DFT results

Calculations on a neutral Li interstitial in Li3SbNi2O6 in C2/m (36-atom cell) with r2SCAN yield a total spin magnetic moment of the cell of 11 μB and a largest single-site spin moment (m_max) of 1.637 μB.
Calculations on the point defect Pb_Tl in Na2AgTlCl6 (sodium silver thallium chloride) in No. 146 (substitution level 1/4) with HSE06 (remark: doubtful) yield a total spin magnetic moment of the cell of 1 μB.
With MS0, we obtain for the point defect V_Tl⁰ in CaTl2O4 (calcium thallium oxide) in No. 63 (42-atom simulation cell) (remark: doubtful: the moment doesn't fit the electron count, so bands are partly filled on this k-mesh) a total spin magnetic moment of the cell of 2.556 μB and a largest single-site spin moment (m_max) of 0.670 μB.
Calculations on the point defect Pd_In in corundum-type indium sulfide (6.25% Pd-doped) with BEEF-vdW (remark: doubtful: the moment doesn't fit the electron count, so bands are partly filled on this k-mesh) yield a total spin magnetic moment of the cell of 0.750 μB and a largest single-site spin moment (m_max) of 0.282 μB.
Calculations on the point defect Au_Zn in orthorhombic zinc germanium nitride in No. 33 (substitution level 1/8) with PBEsol (remark: doubtful: the moment doesn't fit the electron count, so bands are partly filled on this k-mesh) yield a total spin magnetic moment of the cell of 0.707 μB and a largest single-site spin moment (m_max) of 0.199 μB.
With PBEsol, we obtain for the point defect Sb_Zr (site 2 of 2) in Mg2Zr3O8 (magnesium zirconium oxide) in No. 12 (substitution level 1/6) (remark: doubtful) a total spin magnetic moment of the cell of 0.463 μB and a largest single-site spin moment (m_max) of 0.084 μB.
With r2SCAN, we obtain for the point defect N_O (5-fold site) in strontium titanate (SrTiO3) in No. 74 (4.17% N-doped) a total spin magnetic moment of the cell of 1 μB and a largest single-site spin moment (m_max) of 0.632 μB.
With TASK, we obtain for the point defect Rh_Ta in cubic double perovskite strontium aluminum tantalate (substitution level 1/4) a total spin magnetic moment of the cell of 1.998 μB and a largest single-site spin moment (m_max) of 1.089 μB.
Calculations on the point defect S_Pd⁰ in UPd2S4 (uranium palladium sulfide) in No. 15 (28-atom simulation cell) with r2SCAN yield a total spin magnetic moment of the cell of 8 μB and a largest single-site spin moment (m_max) of 1.964 μB.
Calculations on the point defect Cd_Cu in delafossite LaCuO2 (25% Cd-doped) with PBEsol yield a total spin magnetic moment of the cell of 1 μB and a largest single-site spin moment (m_max) of 0.132 μB.
With PBEsol, we obtain for the point defect V_Ge⁰ (5-fold site) in Fe2Ge3 (iron germanide) in No. 116 (40-atom simulation cell) a total spin magnetic moment of the cell of 3.926 μB and a largest single-site spin moment (m_max) of 1.209 μB.
With PBEsol, we obtain for the point defect Hg_In in CrVO4-type indium phosphate in No. 63 (substitution level 1/8) a total spin magnetic moment of the cell of 0.926 μB and a largest single-site spin moment (m_max) of 0.167 μB.